Calculated properties

Q: What does HSE06@PBE give for KRbAu2O4 (space group Amm2)?
A: The calculated smallest direct gap is 3.812 eV.

Task: estimate the SCAN result for monoclinic Au2CoNiSn4 (space group C2/m, No. 12) (-1.5% biaxial strain in the (001) plane).
Answer: calculated band gap 0.00 eV

Q: What does GGA-PBEsol give for monoclinic Au3Cd2 (space group C2/m, No. 12) (+1% uniaxial strain along [010])?
A: The longest distance from Cd to its first shell of neighbours is 3.031 Å and the mean transverse strain is -0.451 %.

Q: What does GGA-PBEsol give for monoclinic ordered NbAs0.5P1.5 (space group Cm, No. 8)?
A: The lowest optical phonon at the zone centre (negative if imaginary) is 156.6 cm⁻¹.